First-principles data

| formula | symmetry | method | formation energy [eV per atom] | experimental value |
|---|---|---|---|---|
| chalcopyrite CdGeAs2 | I-42d, no. 122 | N12 | -0.06 | formation enthalpy = -64.8 kJ/mol |
| ScGe3 | P63/mmc, no. 194 | DFT (PBEsol) | -0.34 | - |